(CH3)3CNH2 adsorbed on Ir(111) already carrying 6.8 Cl adatoms per square nanometre, cell cross-section 1.03 nm^2 by RPBE//rev-vdW-DF2 (remark: the same calculation in rev-vdW-DF2 missed its lab check on clean surfaces) -> adsorption energy (negative if bound) 0.28 eV, change in adsorption energy from the clean surface (positive if weaker) 0.70 eV
Ru(dmbd)(CO)3 adsorbed on Al/Ru-terminated RuAl(110), dmbd: 2,3-dimethylbutadiene by rev-vdW-DF2 (remark: some starts fell apart, so it may be short-lived) -> zero-point energy change on adsorption -0.1 eV, net Bader charge on the adsorbate -1.93 e, work function change on adsorption (one adsorbate per 1.77 nm²) -0.34 eV, highest harmonic wavenumber of the adsorbate 3129 cm-1
germanium, In at a substitutional site paired with P at a substitutional site, most stable geometry for each charge state by HSE -> change in formation energy at a hydrostatic volume change of -1.5% (charge 0) 42 meV, change in formation energy at a hydrostatic volume change of +1.5% (charge 0) -41 meV, change in formation energy at -2% biaxial strain in the (001) plane (charge 0) 67 meV, change in formation energy at +2% biaxial strain in the (001) plane (charge 0) -76 meV, change in formation energy at -1% strain under uniaxial stress along [110] (charge 0) 17 meV, change in formation energy at +1% strain under uniaxial stress along [110] (charge 0) -18 meV
N2O(ads) → N2(ads) + O(ads) on Ru(0001) with 0.6 nm⁻² of preadsorbed para-cymene, 1.59 nm² cell, cymene: p-cymene by rev-vdW-DF2 (remark: not checked against measurements) -> reaction energy (each species adsorbed separately) -2.83 eV